Calculated properties

We ran r²SCAN+rVV10 on WCu3Se5 (space group P-1) and found that its magnetization M is 0.00 Bohr magnetons per atom.
We ran r2SCAN on Ni2Mn (space group I4/mmm) and found that its V/N is 11.3 A^3/atom.
When NiBaC2 (space group P4/mmm) is calculated with r2SCAN, the density is 4.30 g/cm3, the cohesive energy per atom is 5.59 eV/atom and the density of states at the Fermi energy is 0.132 per eV per atom.
When the (101) surface plane of KGeH3 (space group Pnma) is calculated with r2SCAN, the specific surface energy is 0.17 J/m^2.
When CoFeTa2TiGeC3 (space group P4mm) is calculated with PBEsol, the calculated Eg is 0.00 eV.
When Ir5Ni (space group Pmmn) is calculated with r2SCAN, the formation enthalpy is 0.03 eV/atom.
We ran r2SCAN on V3P2O8 (space group C2/m) and found that its magnetization M is 0.00 Bohr magnetons per atom.
We ran r²SCAN+rVV10 on TiSeF8 (space group P21/c) and found that its V/N is 13.7 A^3/atom.
We ran r2SCAN on Ga5Ge2Bi (space group Pm) and found that its density is 6.24 g/cm3, its energy relative to competing phases is 62 meV atom⁻¹, its cohesive energy per atom is 2.97 eV/atom and its density of states at the Fermi energy is 0.15 per eV per atom.
We ran r2SCAN on HfMg4N4 (space group P1) and found that its density is 5.16 g/cm3, its energy relative to competing phases is 83 meV atom⁻¹ and its cohesive energy per atom is 4.77 eV/atom.
We ran the RPA on two polymorphs on ZrO2 (space group P42/nmc) and found that its random phase approximation correction to the energy above the starting structure is 0.0 meV atom⁻¹ and its energy with respect to the starting phase in the random-phase approximation is 0.0 meV atom⁻¹.
When WVC2 (space group P63/mmc) is calculated with r2SCAN, the formation enthalpy is -0.24 eV/atom.
We ran r²SCAN+U on Mn2SiO6 (space group Pbcn) and found that its spin-spiral stabilization energy relative to the most stable collinear configuration is 0.4 meV per magnetic atom.
When Al2SiO5 (space group Pnnm) is calculated with the RPA on two polymorphs, the random phase approximation correction to the energy above the starting structure is 0.0 meV atom⁻¹, the energy with respect to the starting phase in the random-phase approximation is 0.0 meV atom⁻¹ and the decrease in energy relative to the starting polymorph on applying the RPA is 0.0 meV atom⁻¹.
When Cu2KAs (space group I41/amd) is calculated with r²SCAN+rVV10, the magnetization M is 0.00 Bohr magnetons per atom.
We ran r2SCAN on TiAs (space group P63/mmc) and found that its V/N is 17.3 A^3/atom.